With PBE0-D3(BJ)//ωB97X-D3(BJ), we obtain for the gas-phase dissociative electron attachment e⁻ + CoCp(CO)2 → CoCp(CO)⁻ + CO (remark: not checked against measurements; the double hybrid and the other functionals disagree) a thermochemical threshold energy at 0 K of 0.54 eV.
Calculations on the gas-phase dissociative electron attachment e⁻ + GeHMe3 → GeMe3⁻ + H with B2GP-PLYP-D3(BJ)//ωB97X-D3(BJ) (remark: not checked against measurements) yield a thermochemical threshold energy at 0 K of 2.41 eV.
With B2GP-PLYP-D3(BJ)//ωB97X-D3(BJ), we obtain for the gas-phase dissociative electron attachment e⁻ + GaMe2(SiCl3) → GaMe(SiCl3)⁻ + CH3 (remark: not checked against measurements) a thermochemical threshold energy at 0 K of 0.87 eV.
Calculations on the gas-phase ion-pair formation e⁻ + GeOF → GeF⁺ + O⁻ + e⁻ with ωB97M-V//ωB97X-D3(BJ) (remark: not checked against measurements) yield a thermochemical threshold energy at 0 K of 9.90 eV.
Calculations on the polar dissociation of an isolated SiH3(NH2) molecule to SiH3⁺ and NH2⁻ by electron impact with B2GP-PLYP-D3(BJ)//ωB97X-D3(BJ) (remark: not checked against measurements) yield a thermochemical threshold energy at 0 K of 11.68 eV.
Calculations on the dissociative attachment process e + GeBr2I2 → Br⁻ + GeBrI2 in the gas phase with r2SCAN-D4//ωB97X-D3(BJ) (remark: not checked against measurements) yield a thermochemical threshold energy at 0 K of -0.44 eV.
With PBE0-D3(BJ)//ωB97X-D3(BJ), we obtain for the dissociative attachment process e + AlCl2(NCO) → Cl⁻ + AlCl(NCO) in the gas phase (remark: not checked against measurements) a thermochemical threshold energy at 0 K of 1.37 eV.
Calculations on the gas-phase dissociative ionization e⁻ + CH3OO → OCH3 + O⁺ + 2 e⁻ (parent molecule: methylperoxyl radical) with B2GP-PLYP-D3(BJ)//ωB97X-D3(BJ) (remark: not checked against measurements) yield a thermochemical threshold energy at 0 K of 16.10 eV.
With CCSD(T)//ωB97X-D3(BJ), we obtain for dissociative electron ionisation of an isolated SnBrI2 molecule giving neutral SnI2, Br⁺ and 2 outgoing electrons (remark: not checked against measurements) a thermochemical threshold energy at 0 K of 13.22 eV.
Calculations on the SbF⁺ + Br + 2e⁻ channel in electron ionization of gaseous SbFBr with B2GP-PLYP-D3(BJ)//ωB97X-D3(BJ) (remark: not checked against measurements) yield a thermochemical threshold energy at 0 K of 11.34 eV.
Calculations on the gas-phase dissociative electron attachment e⁻ + AlH3(py) → AlH2(py)⁻ + H (py: pyridine) with B2GP-PLYP-D3(BJ)//ωB97X-D3(BJ) (remark: not checked against measurements; a ground state's spin is unsure) yield a thermochemical threshold energy at 0 K of 2.87 eV.
With ωB97M-V//ωB97X-D3(BJ), we obtain for electron attachment to an isolated C5F10O molecule with dissociation into neutral CF3CFC(O)CF3 and the CF3⁻ anion (parent molecule: perfluoro(3-methyl-2-butanone)) (remark: not checked against measurements) a thermochemical threshold energy at 0 K of 1.58 eV.
With ωB97M-V//ωB97X-D3(BJ), we obtain for the gas-phase dissociative electron attachment e⁻ + mmp → CH3OCH2C(O)CH3 + CH3⁻ (parent molecule: 1-methoxy-2-methyl-2-propoxyl radical) (remark: not checked against measurements) a thermochemical threshold energy at 0 K of 0.18 eV.
With r2SCAN-D4//ωB97X-D3(BJ), we obtain for the gas-phase dissociative electron attachment e⁻ + Ni(CO)(CNMe) → Ni(CO)⁻ + CNMe (CNMe: methyl isocyanide) (remark: not checked against measurements) a thermochemical threshold energy at 0 K of 1.50 eV.
With CCSD(T)//ωB97X-D3(BJ), we obtain for the dissociative attachment process e + CoI(CO)2 → I⁻ + Co(CO)2 in the gas phase (remark: not checked against measurements) a thermochemical threshold energy at 0 K of -0.44 eV.
With PBE0-D3(BJ)//ωB97X-D3(BJ), we obtain for the polar dissociation of an isolated GeCl(NH2)2 molecule to GeCl(NH2)⁺ and NH2⁻ by electron impact (remark: not checked against measurements) a thermochemical threshold energy at 0 K of 10.34 eV.